Simulation summary

When Bi1 I2 Sb1 Te2 in Pm, #6 is calculated with PET-OMat-S+D3(BJ) (machine-learned potential), the cell volume per atom is 36.3 Å³ per atom.
When Li3 Zn1 in P63/mmc, #194 is calculated with SevenNet-l3i5 (machine-learned potential), the cell volume per atom is 16.6 Å³ per atom.
When Cd3Zn3Se2Te4 in Cm is calculated with DFT (PBEsol), the cell volume per atom is 28.9 Å³ per atom.
We ran DFT (r2SCAN) on ZrNbGe in P4/nmm and found that its cell volume per atom is 18.7 Å³ per atom.